First-principles data

According to r2SCAN with HSE06 band edges, In on Si's site in Ba2AgSi3 (Fddd) (site 32h at 0.11 0.3 0.88) has a unpaired electrons (charge 0) of 1 and a unpaired electrons (charge -1) of 0.00.

At the r2SCAN+rVV10 with HSE06 band edges level, a fluorine dopant on a tellurium site in cinnabar-type HgTe (at the chemical potential limit most favorable to the defect) shows a formation energy with Fermi level at valence band top (charge +1) of 0.36 eV, a formation energy with Fermi level at valence band top (charge 0) of 1.18 eV and a formation energy with Fermi level at valence band top (charge -1) of 1.19 eV.

At the DD-RSH-CAM level, the ruthenium interstitial in bixbyite Dy₂O₃ (remark: further charges may be stable) shows a zero phonon line (electron capture at charge +3) of 4.41 eV, a relaxation energy (electron capture at charge +3) of 1.03 eV, a mean phonon energy (electron capture at charge +3) of 59 meV, a lower bound on the Huang Rhys factor (electron capture at charge +3) of 17.5, a classical barrier to nonradiative capture (electron capture at charge +3) of 2.76 eV and an emission peak if radiative (electron capture at charge +3) of 3.38 eV.

According to HSE06 hybrid DFT, an oxygen self-interstitial in strontianite (SrCO₃) (Pnma) has a transition level above valence band (+1/0) of 0.63 eV, a transition level below conduction band (+1/0) of 5.82 eV, a transition level above valence band (0/-1) of 3.00 eV, a transition level below conduction band (0/-1) of 3.44 eV, a transition level above valence band (-1/-2) of 3.79 eV and a transition level below conduction band (-1/-2) of 2.65 eV.

At the r2SCAN+rVV10 with HSE06 band edges level, a bismuth vacancy in Bi₂OS₂ (P4/nmm) (Wyckoff position 2c at (0.25, 0.25, 0.63), growth conditions giving the defect its lowest formation energy) (remark: further charges may be stable) shows a formation energy with Fermi level at valence band top (charge +3) of 0.99 eV, a formation energy with Fermi level at valence band top (charge +2) of 1.13 eV, a formation energy with Fermi level at valence band top (charge +1) of 1.07 eV, a formation energy with Fermi level at valence band top (charge 0) of 1.95 eV, a formation energy with Fermi level at valence band top (charge -1) of 2.25 eV and a formation energy with Fermi level at valence band top (charge -3) of 3.44 eV.

At the r2SCAN meta-GGA level, ScYN₂ (R3̄m) shows an energy above hull of 59 meV/atom, a cohesive energy of 6.44 eV/atom and a density of 5.17 g/cm³.

At the r2SCAN with HSE06 band edges level, a carbon vacancy in 15R-SiC (3a position (0, 0, 0.32), optimal growth conditions for forming this defect) shows a formation energy with Fermi level at valence band top (charge +2) of 0.72 eV, a formation energy with Fermi level at valence band top (charge +1) of 2.39 eV, a formation energy with Fermi level at valence band top (charge 0) of 4.29 eV, a formation energy with Fermi level at valence band top (charge -1) of 7.14 eV and a formation energy with Fermi level at valence band top (charge -2) of 10.08 eV.

According to r2SCAN meta-GGA, the (001) surface of Y4Co4Ga (C2/m) (ending in YCo over Y) has a work function of 3.2 eV.

At the r2SCAN with HSE06 band edges level, Cu vacancy in Cu2ZnSnSe4 (I-42m) (in the growth that favours it most) shows a formation energy with Fermi level in mid gap of 0.42 eV.

According to HSE06 hybrid DFT, a nitrogen dopant on an oxygen site in sapphire (Al₂O₃) has a net spin moment (charge +3) of 0 μB, a net spin moment (charge +2) of 1 μB, a net spin moment (charge 0) of 1 μB and a net spin moment (charge -1) of 0 μB.

At the HSE06 hybrid DFT level, a (011)-oriented surface of YB₃O₆ (Ibam) (terminated by O over O and B, from the bulk band edges) shows an electron affinity of 2.0 eV.

At the r2SCAN meta-GGA level, S on O's site next to Zr on Si's site in α-quartz SiO2 (P3221) (remark: the host may rearrange around S_O–Zr_Si(+2); S_O(+2) may not be converged; the host may rearrange around S_O(+2)) shows a binding energy (positive if they attract) (S_O(+2) + Zr_Si(0) → S_O–Zr_Si(+2)) of 2.22 eV.

According to r2SCAN meta-GGA, a (101̄0)-oriented surface of AlY₄N₃ (P6₃/mmc) (terminated by Y₂AlN₂ over Y₄N₂) has a surface energy of 1.6 J/m².

According to r2SCAN meta-GGA, a randomly substituted solid solution of BaMgAgGe₂ (I4/mmm) has a mean nearest neighbour distances (Mg–Ge) of 2.77 Å and a mean nearest neighbour distances (Ag–Ge) of 2.75 Å.

At the r2SCAN+rVV10 with HSE06 band edges level, AlInCu₂Te₄ (I4̄2m) shows a p type limit above valence band of -0.27 eV and a n type limit below conduction band of 0.44 eV.

At the HSE06 hybrid DFT level, AuAsTe₂ (P2) shows a calculated layer band gap of 1.48 eV.

At the r2SCAN meta-GGA level, a neutral zinc vacancy in Zn₂Rh₇La₃ (R3̄m) (in the zinc-rich limit) shows a formation energy of 1.8 eV.

According to r2SCAN with HSE06 band edges, a barium vacancy in Nb₂BaO₆ (Pbam) (at the chemical potential limit most favorable to the defect) has a formation energy with Fermi level at valence band top (charge +2) of 2.20 eV, a formation energy with Fermi level at valence band top (charge +1) of 2.82 eV and a formation energy with Fermi level at valence band top (charge -2) of 5.28 eV.

According to r2SCAN with HSE06 band edges, N on O's site in Hf3O3N2 (Cm) (site 2a at 0.11 0 0.18) (remark: further charges may be stable) has a unpaired electrons (charge 0) of 1 and a unpaired electrons (charge -1) of 0.00.

According to r2SCAN meta-GGA, a (100)-oriented surface of Pd₂Ca₂Si (Fdd2) (terminated by a half-occupied layer of Si over Ca) has a surface energy of 1.1 J/m².

At the r2SCAN meta-GGA level, Ba2BiIrO6 (P-1) shows a volume of 15 Å³ per atom.

At the r2SCAN+rVV10 level, a randomly substituted solid solution of MoTe₀.₅Se₁.₅ (P6₃/mmc) shows a formation energy of -0.6 eV per atom.

At the r2SCAN+rVV10 level, a randomly substituted solid solution of Zr₀.₈₈₆Hf₀.₁₁₄S₂ (P3̄m1) shows a mean nearest neighbour distances (Hf–S) of 2.54 Å and a mean nearest neighbour distances (Zr–S) of 2.57 Å.

At the r2SCAN with HSE06 band edges level, an arsenic dopant on a sulfur site in pyrite-type RuS₂ (at the chemical potential limit most favorable to the defect) (remark: further charges may be stable) shows a formation energy with Fermi level at valence band top (charge 0) of 1.99 eV and a formation energy with Fermi level at valence band top (charge -1) of 2.05 eV.